Calculated properties

We ran PBE0-D3(BJ)/SMD//B3LYP-D4 with no outer waters on [Co(H2O)6]³⁺(aq) + C3H3N2⁻(aq) ⇌ [Co(C3H4N2)(OH)(H2O)4]²⁺(aq) + H2O (ligand, in any protonation state: pyrazole) (remark: the same calculation in ωB97M-V/SMD missed its lab check; the method's mean absolute error on like measurements is 8.8 log units) and found that its log K for binding at 25 °C is 34.4.

When the aqueous equilibrium [Ru(H2O)6]³⁺ + C6H15NO3 ⇌ [Ru(C6H15NO3)(H2O)3]³⁺ + 3 H2O (ligand, in any protonation state: triethanolamine) is calculated with ωB97M-V/SMD//B3LYP-D4 with no outer waters (remark: this method missed its lab check; the method's mean absolute error on like measurements is 8.1 log units), the log K for binding at 25 °C is 19.6 and the ΔG° of reaction at 25 °C is -112.1 kJ mol⁻¹.

We ran PBE0-D3(BJ)/SMD//B3LYP-D4 with 12 explicit outer waters on the aqueous equilibrium [Ru(H2O)6]³⁺ + C2H2N3⁻ ⇌ [Ru(C2H3N3)(OH)(H2O)4]²⁺ + H2O (ligand, in any protonation state: 1,2,4-triazole) (remark: the same calculation in ωB97M-V/SMD missed its lab check; the method's mean absolute error on like measurements is 2.2 log units) and found that its log K for binding at 25 °C is 18.4.

We ran PBE0-D3(BJ)/SMD//B3LYP-D4 with 12 explicit outer waters on the reaction of [Ru(H2O)6]³⁺ with C3H4N2 in water to yield [Ru(C3H4N2)(H2O)5]³⁺ and H2O (ligand, in any protonation state: imidazole) (remark: the same calculation in ωB97M-V/SMD missed its lab check; the method's mean absolute error on like measurements is 2.2 log units) and found that its log K for binding at 25 °C is 7.8.

We ran ωB97M-V/C-PCM//B3LYP-D4 with no outer waters on the solution equilibrium [Al(H2O)6]^3+ + C5HF6O2^- <=> [Al(C5HF6O2)(H2O)4]^2+ + 2 H2O with water as the solvent (ligand, in any protonation state: hexafluoroacetylacetonate) (remark: the same calculation in ωB97M-V/SMD missed its lab check) and found that its log K for binding at 25 °C is 14.7.

When the aqueous equilibrium [Cu(H2O)4]⁺ + C2H2N3⁻ ⇌ [Cu(C2H2N3)(H2O)] + 3 H2O (ligand, in any protonation state: 1,2,3-triazole) is calculated with ωB97M-V/C-PCM//B3LYP-D4 with no outer waters (remark: the same calculation in ωB97M-V/SMD missed its lab check), the log K for binding at 25 °C is 11.0.

We ran ωB97M-V/C-PCM//B3LYP-D4 with no outer waters on the aqueous equilibrium [Fe(H2O)6]³⁺ + NCS⁻ ⇌ [Fe(NCS)(H2O)5]²⁺ + H2O (ligand, in any protonation state: thiocyanate) (remark: the same calculation in ωB97M-V/SMD missed its lab check) and found that its log K for binding at 25 °C is 14.6.

We ran ωB97M-V/SMD//B3LYP-D4 with 12 explicit outer waters on the aqueous complexation reaction [Pt(H2O)4]2+ + C3H4N2 = [Pt(C3H4N2)(H2O)3]2+ + H2O (ligand, in any protonation state: imidazole) (remark: this method missed its lab check; the method's mean absolute error on like measurements is 1.8 log units) and found that its log K for binding at 25 °C is 11.2 and its ΔG° of reaction at 25 °C is -64.2 kJ mol⁻¹.

When the solution-phase equilibrium C4H2O4²⁻ + [Zn(H2O)6]²⁺ ⇌ [Zn(C4H2O4)(H2O)5]⁰ + H2O (solvent: water) (ligand, in any protonation state: maleate) is calculated with ωB97M-V/SMD//B3LYP-D4 with no outer waters (remark: this method missed its lab check; the method's mean absolute error on like measurements is 8.1 log units), the log K for binding at 25 °C is 10.5 and the ΔG° of reaction at 25 °C is -59.9 kJ mol⁻¹.

When the complexation equilibrium [Cu(H2O)6]²⁺ + C2O4²⁻ ⇌ [Cu(C2O4)(H2O)4] + 2 H2O in water (ligand, in any protonation state: oxalate) is calculated with ωB97M-V/SMD//B3LYP-D4 with 12 explicit outer waters (remark: this method missed its lab check; the method's mean absolute error on like measurements is 1.8 log units), the log K for binding at 25 °C is 10.4 and the ΔG° of reaction at 25 °C is -59.1 kJ mol⁻¹.

We ran LC-ωPBE-D3(BJ)/SMD//B3LYP-D4 with no outer waters on the solution equilibrium [Bi(H2O)8]^3+ + C2H3O2^- <=> [Bi(C2H3O2)(H2O)6]^2+ + 2 H2O with water as the solvent (ligand, in any protonation state: acetate) (remark: the same calculation in ωB97M-V/SMD missed its lab check; the method's mean absolute error on like measurements is 8.8 log units) and found that its log K for binding at 25 °C is 12.4.

When [Pt(H2O)4]²⁺ + C3H3N2⁻ = [Pt(C3H4N2)(OH)(H2O)2]⁺ + H2O (aqueous) (ligand, in any protonation state: imidazole) is calculated with r²SCAN-D4/SMD//B3LYP-D4 with no outer waters (remark: the same calculation in ωB97M-V/SMD missed its lab check; the method's mean absolute error on like measurements is 8.8 log units), the log K for binding at 25 °C is 37.1.

When the aqueous equilibrium [Ga(H2O)6]³⁺ + C5H5N ⇌ [Ga(C5H5N)(H2O)5]³⁺ + H2O (ligand, in any protonation state: pyridine) is calculated with DLPNO-CCSD(T)/CBS//B3LYP-D4 plus ωB97M-V/SMD solvation with no outer waters (remark: the same calculation in ωB97M-V/SMD missed its lab check; the method's mean absolute error on like measurements is 9.5 log units), the log K for binding at 25 °C is 3.8.

When the aqueous equilibrium [Ga(H2O)6]³⁺ + P2O7⁴⁻ ⇌ [Ga(HP2O7)(OH)(H2O)3]⁻ + 2 H2O (ligand, in any protonation state: pyrophosphate) is calculated with ωB97M-V/C-PCM//B3LYP-D4 with no outer waters (remark: the same calculation in ωB97M-V/SMD missed its lab check), the log K for binding at 25 °C is 75.9.

We ran LC-ωPBE-D3(BJ)/SMD//B3LYP-D4 with no outer waters on the solution equilibrium [Ga(H2O)6]^3+ + C5H7O2^- <=> [Ga(C5H7O2)(H2O)4]^2+ + 2 H2O with water as the solvent (ligand, in any protonation state: acetylacetonate) (remark: the same calculation in ωB97M-V/SMD missed its lab check; the method's mean absolute error on like measurements is 8.8 log units) and found that its log K for binding at 25 °C is 25.1.

We ran PBE0-D3(BJ)/SMD//B3LYP-D4 with no outer waters on the aqueous-phase displacement of H2O from the [TiCl2(H2O)4]²⁺ ion by Cl⁻ to form [TiCl3(H2O)3]⁺ (remark: the same calculation in ωB97M-V/SMD missed its lab check; the method's mean absolute error on like measurements is 8.8 log units) and found that its log K for binding at 25 °C is 16.6.

We ran PBE0-D3(BJ)/SMD//B3LYP-D4 with no outer waters on the aqueous equilibrium [ZnF3(H2O)2]⁻ + F⁻ ⇌ [ZnF4]²⁻ + 2 H2O (remark: the same calculation in ωB97M-V/SMD missed its lab check; the method's mean absolute error on like measurements is 8.8 log units) and found that its log K for binding at 25 °C is 11.9.

When the reaction of [Al(H2O)6]³⁺ with C6H15NO3 in water to yield [Al(C6H16NO3)(OH)(H2O)4]³⁺ and H2O (ligand, in any protonation state: triethanolamine) is calculated with LC-ωPBE-D3(BJ)/SMD//B3LYP-D4 with no outer waters (remark: the same calculation in ωB97M-V/SMD missed its lab check; the method's mean absolute error on like measurements is 8.8 log units), the log K for binding at 25 °C is 13.1.

We ran r²SCAN-D4/SMD//B3LYP-D4 with no outer waters on the aqueous equilibrium [SiF5(H2O)]⁻ + F⁻ ⇌ [SiF6]²⁻ + H2O (remark: the same calculation in ωB97M-V/SMD missed its lab check; the method's mean absolute error on like measurements is 8.8 log units) and found that its log K for binding at 25 °C is 16.0.

We ran DLPNO-CCSD(T)/CBS//B3LYP-D4 plus ωB97M-V/SMD solvation with no outer waters on the reaction [YF2(H2O)6]⁺ + F⁻ ⇌ [YF3(H2O)4] + 2 H2O in aqueous solution (remark: the same calculation in ωB97M-V/SMD missed its lab check; the method's mean absolute error on like measurements is 9.5 log units) and found that its log K for binding at 25 °C is 16.8.

When the complexation equilibrium [Ba(H2O)9]²⁺ + C2H6O7P2²⁻ ⇌ [Ba(C2H6O7P2)(H2O)6] + 3 H2O in water (ligand, in any protonation state: 1-hydroxyethane-1,1-diphosphonate) is calculated with r²SCAN-D4/SMD//B3LYP-D4 with 12 explicit outer waters (remark: the same calculation in ωB97M-V/SMD missed its lab check; the method's mean absolute error on like measurements is 1.9 log units), the log K for binding at 25 °C is 0.0.

When the reaction [FeF5(H2O)]²⁻ + F⁻ ⇌ [FeF6]³⁻ + H2O in aqueous solution is calculated with PBE0-D3(BJ)/SMD//B3LYP-D4 with no outer waters (remark: the same calculation in ωB97M-V/SMD missed its lab check; the method's mean absolute error on like measurements is 8.8 log units), the log K for binding at 25 °C is 4.9.

When the reaction of [Ga(NH3)3(H2O)3]³⁺ with NH3 in water to yield [Ga(NH3)4(H2O)2]³⁺ and H2O is calculated with PBE0-D3(BJ)/SMD//B3LYP-D4 with 12 explicit outer waters (remark: the same calculation in ωB97M-V/SMD missed its lab check; the method's mean absolute error on like measurements is 2.2 log units), the log K for binding at 25 °C is 2.6.

When [Cu(H2O)6]²⁺ + H3SiO4⁻ = [Cu(H3SiO4)(H2O)5]⁺ + H2O (aqueous) (ligand, in any protonation state: silicate) is calculated with r²SCAN-D4/SMD//B3LYP-D4 with 12 explicit outer waters (remark: the same calculation in ωB97M-V/SMD missed its lab check; the method's mean absolute error on like measurements is 1.9 log units), the log K for binding at 25 °C is 5.7.